With r2SCAN+D3(BJ), we obtain for an ultrathin sheet of rhombohedral La$_{2}$GeBr$_{2}$ in No. 166 (3 layers thick) a CBM depth below vacuum of 4.24 eV.
With PBE0@PBE, we obtain for the trigonal CdZrCSe(11$\bar{2}$0) surface in No. 156 (6.0 Å thick film) a CBM depth below vacuum of 1.81 eV.
With PBEsol, we obtain for the (100) surface of Ga4AlAs5 in I-4 (18.0 Å film) a CBM depth below vacuum of 4.04 eV.
Calculations on the rhombohedral ordered AlAs$_{0.5}$Sb$_{0.5}$(11$\bar{2}$0) surface in No. 160 (8.5 Å thick film) with LAK yield a CBM depth below vacuum of 3.94 eV.
With PBE, we obtain for the orthorhombic HgGeSe$_{2}$(100) surface in No. 31 (7.8 Å thick film) a CBM depth below vacuum of 4.93 eV.
Calculations on the tetragonal LaBiAl$_{2}$O$_{6}$(100) surface in No. 121 (10.7 Å thick film) with PBEsol yield a CBM depth below vacuum of 3.64 eV.
With B3LYP, we obtain for the (110) surface of Cd2V2O7 in C2/m (5.5 Å film) a CBM depth below vacuum of 4.14 eV.
Calculations on the trigonal In$_{2}$GaAlN$_{4}$(11$\bar{2}$0) surface in No. 156 (6.7 Å thick film) with PBE yield a CBM depth below vacuum of 4.46 eV.
With rVV10, we obtain for the tetragonal HfO$_{2}$(100) surface (3.6 Å thick film) a CBM depth below vacuum of 2.52 eV. In experiments on HfO2 (phase not stated), the electron affinity is 2.5 eV.
Calculations on the (11-20) surface of Li2HfF6 in P-31m (10.1 Å film) with WC yield a CBM depth below vacuum of 2.93 eV.
With rev-vdW-DF2, we obtain for an ultrathin sheet of trigonal PbBrI in No. 156 (2 layers thick) (remark: doubtful) a CBM depth below vacuum of 4.05 eV.
With HSE06@PBE, we obtain for the (010) surface of SnGe2Te3 in Cm (4.2 Å film) a CBM depth below vacuum of 3.64 eV.
With PBE0, we obtain for the rhombohedral Sc$_{2}$CSe(11$\bar{2}$0) surface in No. 160 (7.6 Å thick film) a CBM depth below vacuum of 2.21 eV.
Calculations on the (11-20) surface of In2NP in P3m1 (9.7 Å film) with WC yield a CBM depth below vacuum of 4.72 eV.
With PBEsol, we obtain for the orthorhombic ordered GaAs$_{0.8}$Sb$_{0.2}$(010) surface in No. 44 (10.2 Å thick film) a CBM depth below vacuum of 4.31 eV.
Calculations on the monoclinic ordered Ge$_{0.5}$Si$_{0.5}$O$_{2}$(001) surface in No. 5 (6.3 Å thick film) with r2SCAN yield a CBM depth below vacuum of 4.78 eV.